DFT results

With LDA, we obtain for CoCu5Sn6 (R-3) a calculated band gap of 0.00 eV. Calculations on LiBa3SrBi3O12 (R-3m) with optB88-vdW yield a calculated band gap of 0.50 eV.